ZrGaAl2 (space group I4/mmm)
functional: DFT-PBEsol
resistivity at 300 K of a square wire 8 nm wide: 30.9 μΩ cm

rhombohedral CsAu2Ga (space group R-3m, rhombohedral)
functional: DFT-PBEsol
resistivity at 300 K of a square wire 8 nm wide: 43.9 μΩ cm

rhombohedral LiMoN2 (space group R3m, rhombohedral)
functional: DFT-PBEsol
resistivity at 300 K of a square wire 8 nm wide: 99.5 μΩ cm

tetragonal ThIrAu (space group I4/mmm, tetragonal)
functional: DFT-PBEsol
resistivity at 300 K of a square wire 8 nm wide: 21.3 μΩ cm

rhombohedral CsNi3HgS2 (space group R-3m, rhombohedral)
functional: DFT-PBEsol
resistivity at 300 K of a square wire 8 nm wide: 12.4 μΩ cm

Pd4Cu3In (space group Im-3m)
functional: DFT-PBEsol
resistivity at 300 K of a square wire 8 nm wide: 36.0 μΩ cm

LiTl (space group Pm-3m)
functional: DFT-PBEsol
resistivity at 300 K of a square wire 8 nm wide: 16.3 μΩ cm

tetragonal ThGeSe (space group I4/mmm, tetragonal)
functional: DFT-PBEsol
resistivity at 300 K of a square wire 8 nm wide: 46.4 μΩ cm

tetragonal hafnium silicon selenide (space group P4/nmm, tetragonal)
functional: DFT-PBEsol
resistivity at 300 K of a square wire 8 nm wide: 53.9 μΩ cm

tetragonal HfCu2Si2 (space group I4/mmm, tetragonal)
functional: DFT-PBEsol
resistivity at 300 K of a square wire 8 nm wide: 50.6 μΩ cm

tetragonal ScSn (space group I4_1/amd, tetragonal)
functional: DFT-PBEsol
resistivity at 300 K of a square wire 8 nm wide: 54.3 μΩ cm

hexagonal yttrium monobismuthide (space group P6_3/mmc, hexagonal)
functional: DFT-PBEsol
resistivity at 300 K of a square wire 8 nm wide: 69.9 μΩ cm

Th2AgSb3 (space group P-4m2)
functional: DFT-PBEsol
resistivity at 300 K of a square wire 8 nm wide: 76.5 μΩ cm

Sc2InC MAX phase
functional: DFT-PBEsol
resistivity at 300 K of a square wire 8 nm wide: 33.1 μΩ cm

Zr2CS MAX phase (space group P63/mmc)
functional: DFT-PBEsol
resistivity at 300 K of a square wire 8 nm wide: 35.9 μΩ cm

tetragonal ScNiAl5 (space group P4/mmm, tetragonal)
functional: DFT-PBEsol
resistivity at 300 K of a square wire 8 nm wide: 20.1 μΩ cm

orthorhombic LaNi2RuB2 (space group Cccm, orthorhombic)
functional: DFT-PBEsol
resistivity at 300 K of a square wire 8 nm wide: 39.8 μΩ cm

tetragonal NaNiCuP2 (space group I-4m2, tetragonal)
functional: DFT-PBEsol
resistivity at 300 K of a square wire 8 nm wide: 22.7 μΩ cm

B2 IrAl (space group Pm-3m, cubic)
functional: DFT-PBEsol
resistivity at 300 K of a square wire 8 nm wide: 38.0 μΩ cm

rhombohedral RbAgCd4As2 (space group R-3m, rhombohedral)
functional: DFT-PBEsol
resistivity at 300 K of a square wire 8 nm wide: 24.1 μΩ cm

rock-salt yttrium monoarsenide (space group Fm-3m, cubic)
functional: DFT-PBEsol
resistivity at 300 K of a square wire 8 nm wide: 69.7 μΩ cm

CrB-type vanadium monoboride
functional: DFT-PBEsol
resistivity at 300 K of a square wire 8 nm wide: 20.6 μΩ cm

orthorhombic BaNi2Ge (space group Pmmn, orthorhombic)
functional: DFT-PBEsol
resistivity at 300 K of a square wire 8 nm wide: 21.8 μΩ cm

hexagonal BaCuGe (space group P6_3/mmc, hexagonal)
functional: DFT-PBEsol
resistivity at 300 K of a square wire 8 nm wide: 36.0 μΩ cm

cubic MgIr4Al3 (space group Im-3m, cubic)
functional: DFT-PBEsol
resistivity at 300 K of a square wire 8 nm wide: 15.9 μΩ cm

tetragonal LaZn2Ga2 (space group I4/mmm, tetragonal)
functional: DFT-PBEsol
resistivity at 300 K of a square wire 8 nm wide: 31.6 μΩ cm

hexagonal Zr2BS (space group P6_3/mmc, hexagonal)
functional: DFT-PBEsol
resistivity at 300 K of a square wire 8 nm wide: 35.3 μΩ cm

LaAuAl3 (space group I4mm)
functional: DFT-PBEsol
resistivity at 300 K of a square wire 8 nm wide: 37.9 μΩ cm

tetragonal CaNiBN (space group P4/nmm, tetragonal)
functional: DFT-PBEsol
resistivity at 300 K of a square wire 8 nm wide: 56.0 μΩ cm

tetragonal Li6SiAs (space group P4/mmm, tetragonal)
functional: DFT-PBEsol
resistivity at 300 K of a square wire 8 nm wide: 28.6 μΩ cm

tetragonal YCo2B2 (space group I4/mmm, tetragonal)
functional: DFT-PBEsol
resistivity at 300 K of a square wire 8 nm wide: 18.3 μΩ cm

tetragonal MgPb2H (space group P4/nmm, tetragonal)
functional: DFT-PBEsol
resistivity at 300 K of a square wire 8 nm wide: 29.6 μΩ cm